DFT results

Hf_Sc (site 2 of 3) in Sc5SeS5 (space group P-1) (on 1 of 15 sublattice sites) was studied in PET-MAD-S 1.6 (machine-learned potential), where its substitutional energy equals 1.44 eV.
Within HSE06, Pb substituting for Ga (8-fold site) in Zr5Ga4 (space group P63/mcm) (1 in 16) is found to have a substitutional energy of 1.65 eV.
Within MS0, Sr_Cd in chalcopyrite cadmium germanium arsenide (on 1 of 8 sublattice sites) (remark: doubtful: it includes the strain energy of another functional's geometry) is found to have a substitutional energy of -0.62 eV.
P_C in Sc5C (scandium carbide) (space group R-3m) (on 1 of 4 sublattice sites) was studied in HSE06, where its substitutional energy equals -0.66 eV.
Na substituting for Sr in Sr2Rh3Sn (space group R-3m) (1 in 8) was studied in r2SCAN, where its substitutional energy equals 1.07 eV.
Pb_Sr in rock salt strontium oxide (space group Fm-3m) (on 1 of 16 sublattice sites) was studied in LDA (remark: doubtful: it includes the strain energy of another functional's geometry), where its substitutional energy equals 3.61 eV.
Within SevenNet-l3i5 (machine-learned potential), Au_Ti in 1T-titanium ditelluride (on 1 of 9 sublattice sites) (remark: doubtful: it includes the strain energy of another functional's geometry) is found to have a substitutional energy of 2.30 eV.
Within HSE06, Zn_Na in NaAg2BiBr6 (sodium silver bismuth bromide) (space group R3) (on 1 of 4 sublattice sites) is found to have a substitutional energy of 3.18 eV.